First-principles data

CaBeSi (P63/mmc) / r²SCAN+rVV10 / density 2.26 g cm⁻³ / cohesive energy of the solid 4.05 eV/atom / total DOS at the Fermi energy 0.212 per eV per atom
Au₅K₂Cs (P6₃/mmc) / r2SCAN / theoretical band-gap energy 0.00 eV
BeAg₂Cs₂P₂ (C2/m) / r2SCAN / clamped-ion permittivity ε∞ computed with the r2SCAN functional 4.40
MoWSe₄ (Pmma) / r²SCAN+rVV10 / E_f -0.69 eV/atom
EuTeS₃ (R3c) / PBEsol / f-electron excitation energy to the unoccupied bands in the Hubbard-I approximation 1.5 eV
Mg2TaO3(BO3) (Cmcm) / DD-r²SCANH with spin-orbit coupling / theoretical band-gap energy 6.21 eV
SnFeMg₂O₆ (R3) / r²SCAN+U / theoretical band-gap energy 0.81 eV
Mn₂Na₃SbO₆ (C2/m) / r²SCAN+U / density 4.68 g cm⁻³ / signed distance to the hull of all other phases (positive above) -32 meV/atom
OsScBa₂O₆ (R3̄m) / r2SCAN / maximum on-site magnetic moment 1.15 Bohr magnetons / Js 0.00 T
Bi₂MgSr₂ (Cmc2₁) / r²SCAN+rVV10 / density 5.82 g cm⁻³ / signed distance to the hull of all other phases (positive above) -34 meV/atom / cohesive energy of the solid 3.13 eV/atom
Li₄KBr₅ (R3̄m) / r²SCAN+rVV10 / density 3.41 g cm⁻³ / signed distance to the hull of all other phases (positive above) 30 meV/atom / cohesive energy of the solid 3.24 eV/atom
Ta₄Fr₂O₁₁ (P3̄m1) / r2SCAN / net spin moment 0.00 μ_B/atom
LiOH (P4/nmm) / PBE / E_f -1.56 eV/atom [measured: formation enthalpy = -1.6 eV/atom]
TlAsO2 (C2/c) / HSE06+D3 / theoretical band-gap energy 2.47 eV
InSr₆SbO₂ (Fm3̄m) / PBE / density 4.74 g cm⁻³ / signed distance to the hull of all other phases (positive above) -7 meV/atom / cohesive energy of the solid 3.57 eV/atom / total DOS at the Fermi energy 0.04 per eV per atom
ZrCaSiO₅ (P1̄) / r2SCAN / net spin moment 0.00 μ_B/atom
GdZnON (R-3m) / r²SCAN+rVV10 / average volume per atom 13.1 Å^3/atom
BeCo₂Ge₂ (Pnma) / r2SCAN / average volume per atom 11.5 Å^3/atom
YLaCl₆ (P3̄) / r2SCAN / E_f -2.69 eV/atom
1T-VCl2 (P-3m1) / HSE06 / theoretical band-gap energy 4.33 eV
NiFeO₅As (P4₁22) / r²SCAN+U / theoretical minimum direct band gap 1.96 eV
Ag₅AsS₄Br₂ (Amm2) / r²SCAN+rVV10 / density 5.53 g cm⁻³ / signed distance to the hull of all other phases (positive above) 2 meV/atom / cohesive energy of the solid 3.09 eV/atom
CuAc₂CsS₄ (Cmcm) / r²SCAN+rVV10 / net spin moment 0.00 μ_B/atom
ZrHfBr₄ (Pmn2₁), start: r²SCAN / G₀W₀@r²SCAN / minimum over k of Ec(k) − Ev(k) in r2SCAN-based G0W0 1.19 eV / smallest vertical gap minus band gap by single-shot GW on r2SCAN orbitals 0.00 eV
IrOsTa₂ (I4/mmm) / PBE / net spin moment 0.00 μ_B/atom
MoWB₄ (P6̄m2) / r2SCAN / shear elastic modulus 238 GPa / tensile modulus 574 GPa
MnCuKS₂ (I4̄m2) / PBE / density 3.59 g cm⁻³ / signed distance to the hull of all other phases (positive above) 4 meV/atom / cohesive energy of the solid 3.66 eV/atom
CrNiO₃ (R3̄) / r²SCAN+rVV10 / average volume per atom 9.3 Å^3/atom
CoNiLu₂O₆ (P2₁/c) / HSE06 / maximum on-site magnetic moment 1.64 Bohr magnetons / Js 0.34 T / energy of the lowest non-ferromagnetic order relative to the ferromagnetic state 22 meV per magnetic atom
C14 Laves phase Tc₂Sc (P6₃/mmc) / r2SCAN / net spin moment 0.00 μ_B/atom
Nb₂BaKO₆ (P4/mmm) / PBE / average volume per atom 13.5 Å^3/atom
InPtMgLu (F4̄3m) / r2SCAN / net spin moment 0.00 μ_B/atom